DFT results

Calculations on LaScIr$_{2}$Al (I$\bar{4}$m2, #119) with r2SCAN yield a real permittivity ε′ at 633 nm of 7.7 and an optical dielectric constant (imaginary part, 633 nm) of 17.

Calculations on BaCaCuTe$_{3}$ (Cmcm, #63) with r2SCAN+rVV10 yield a real permittivity ε′ at 633 nm of 4.0 and an optical dielectric constant (imaginary part, 633 nm) of 0.55.

Calculations on Ti2Cu3Si (P63/mmc) with r2SCAN yield a real permittivity ε′ at 633 nm of 1.5 and an optical dielectric constant (imaginary part, 633 nm) of 21.

With r2SCAN+rVV10, we obtain for PdGeTe$_{4}$ (P2/m, #10) a real permittivity ε′ at 633 nm of -29 and an optical dielectric constant (imaginary part, 633 nm) of 21.

Calculations on Zr4GaN2 (Cmcm) with r2SCAN yield a real permittivity ε′ at 633 nm of 1.4 and an optical dielectric constant (imaginary part, 633 nm) of 17.

Calculations on Mg$_{2}$Ag$_{5}$Ga$_{4}$ (Immm, #71) with r2SCAN yield a real permittivity ε′ at 633 nm of -13 and an optical dielectric constant (imaginary part, 633 nm) of 24.

With r2SCAN, we obtain for CoPdIn2 (P4/mmm) a real permittivity ε′ at 633 nm of 3.2 and an optical dielectric constant (imaginary part, 633 nm) of 14.

With r2SCAN, we obtain for Pt$_{2}$InSn$_{2}$ (P6$_{3}$/mmc, #194) a real permittivity ε′ at 633 nm of -1.5 and an optical dielectric constant (imaginary part, 633 nm) of 15.

With r2SCAN, we obtain for CaYRh$_{4}$Sn$_{2}$ (P$\bar{6}$m2, #187) a real permittivity ε′ at 633 nm of -5.2 and an optical dielectric constant (imaginary part, 633 nm) of 15.

Calculations on Pt$_{2}$Ga$_{2}$Bi (I4/mmm, #139) with r2SCAN yield a real permittivity ε′ at 633 nm of -12 and an optical dielectric constant (imaginary part, 633 nm) of 20.

With r2SCAN, we obtain for Sc4Mg3Pt (P4/mmm) a real permittivity ε′ at 633 nm of -3.5 and an optical dielectric constant (imaginary part, 633 nm) of 14.

Calculations on BaMg$_{3}$Al (P2$_{1}$/m, #11) with r2SCAN yield a real permittivity ε′ at 633 nm of -9.1 and an optical dielectric constant (imaginary part, 633 nm) of 26.

Calculations on Cu2ZnInS4 (I-42m) with r2SCAN yield a real permittivity ε′ at 633 nm of 3.5 and an optical dielectric constant (imaginary part, 633 nm) of 0.95.

With r2SCAN, we obtain for VGa$_{12}$Al$_{6}$ (R$\bar{3}$, #148) a real permittivity ε′ at 633 nm of -19 and an optical dielectric constant (imaginary part, 633 nm) of 40.

Calculations on CuAu$_{2}$Ga$_{2}$ (Cmc2$_{1}$, #36) with r2SCAN yield a real permittivity ε′ at 633 nm of -12 and an optical dielectric constant (imaginary part, 633 nm) of 23.

With r2SCAN, we obtain for Ba$_{2}$Ni$_{2}$In$_{3}$ (C2/m, #12) a real permittivity ε′ at 633 nm of -0.19 and an optical dielectric constant (imaginary part, 633 nm) of 17.

With r2SCAN, we obtain for InAl$_{5}$ (C2/m, #12) a real permittivity ε′ at 633 nm of -55 and an optical dielectric constant (imaginary part, 633 nm) of 22.

Calculations on InRh$_{5}$S$_{8}$ (F$\bar{4}$3m, #216) with r2SCAN yield a real permittivity ε′ at 633 nm of 8.3 and an optical dielectric constant (imaginary part, 633 nm) of 17.

With r2SCAN, we obtain for LaIr$_{2}$AlB (Cmcm, #63) a real permittivity ε′ at 633 nm of 1.1 and an optical dielectric constant (imaginary part, 633 nm) of 16.

Calculations on CaIrZn4 (Pmma) with r2SCAN yield a real permittivity ε′ at 633 nm of -11 and an optical dielectric constant (imaginary part, 633 nm) of 17.

With r2SCAN, we obtain for Ag$_{3}$AuIn$_{2}$ (Cmmm, #65) a real permittivity ε′ at 633 nm of -23 and an optical dielectric constant (imaginary part, 633 nm) of 13.

With r2SCAN, we obtain for FeNi5Cu2 (I4/mmm) a real permittivity ε′ at 633 nm of -16 and an optical dielectric constant (imaginary part, 633 nm) of 26.

Calculations on La4BiNSe2 (Cmcm) with r2SCAN+rVV10 yield a real permittivity ε′ at 633 nm of 6.9 and an optical dielectric constant (imaginary part, 633 nm) of 5.7.

Calculations on Sc$_{2}$CoIr$_{3}$Si$_{4}$ (P$\bar{4}$m2, #115) with r2SCAN yield a real permittivity ε′ at 633 nm of -1.3 and an optical dielectric constant (imaginary part, 633 nm) of 15.